Computed values

Cs2RbIrO6 (cesium rubidium iridium oxide) (Fm-3m) | DFT (PBEsol) | lowest optical-branch frequency at the BZ center (negative for an imaginary mode): 25.38 cm-1
Fe6Al2O (Fm-3m) | DFT (PBEsol) | lowest optical-branch frequency at the BZ center (negative for an imaginary mode): 137.4 cm-1